Computed values

compound; space group; case; theory; remark; result
Si2Se; Cmcm; at 2 GPa; r2SCAN+rVV10; without LO-TO splitting; highest phonon wavenumber at q = 0 (without LO–TO splitting) 540 cm⁻¹
ZrMoNbN3; P3m1; -; PBEsol; without LO-TO splitting; highest phonon wavenumber at q = 0 (without LO–TO splitting) 571 cm⁻¹
AgSiP; R3m; -; PBEsol; -; formation energy from the elements -0.03 eV atom⁻¹
ordered ZnS0.25Se0.75; P3m1; at 3 GPa; PBEsol; -; volume 20.7 Å^3/atom